Simulation summary

Ba2TiSnO6 (space group P4/mmm), +2% biaxial strain in the (110) plane by PBEsol (remark: doubtful) → hole effective mass (harmonic mean over directions) 1.142 mₑ
ScLiAg2Cl6 (space group Fm-3m, no. 225), at 3 GPa by PBE → hole effective mass (harmonic mean over directions) 1.317 mₑ
TaAlPb2O6 (space group P4/mmm, no. 123), -0.5% biaxial strain in the (001) plane by r2SCAN → hole effective mass (harmonic mean over directions) 0.518 mₑ, E_strained − E_unstrained 0.904 meV/atom, mean in-plane stress (negative in compression) -1.968 GPa
Al2GaAs3 (space group Imm2, no. 44), -3.6% uniaxial strain along [100], other dimensions held by optB88-vdW → hole effective mass (harmonic mean over directions) 0.201 mₑ
GaAl5P6 (space group Cm), -1.6% uniaxial strain along [010] by LDA → hole effective mass (harmonic mean over directions) 0.305 mₑ
Cr4S3Se3 (space group R3, no. 146), +0.8% uniaxial strain along [0001] by PBEsol (remark: doubtful: the gap is so narrow that the bands may be inverted) → hole effective mass (harmonic mean over directions) 0.294 mₑ
Li4SiGeO6 (space group Cm, no. 8), -1.2% uniaxial strain along [001] by vdW-DF2 → hole effective mass (harmonic mean over directions) 2.683 mₑ, E_strained − E_unstrained 0.533 meV/atom, uniaxial stress (tension positive) -1.283 GPa
cuprous selenide (space group Pn-3m, no. 224) by GLLB-SC (remark: doubtful) → hole effective mass (harmonic mean over directions) 2.535 mₑ; vs experimental value: Cu2Se (α, Fm-3m): hole mass 0.5 m_e